First-principles data

DFT (r2SCAN) predicts that Ca4Mg3In2 [P-3m1] has an enthalpy of formation of -0.3 eV atom⁻¹.
DFT (r2SCAN) gives MgSrGe2O6 [C2/c, #15] an avg. Bader vol. (Sr) of 16.9 Å3, an avg. Bader vol. (Mg) of 5.5 Å3, an avg. Bader vol. (Ge) of 8.1 Å3 and an avg. Bader vol. (O) of 17.8 Å3.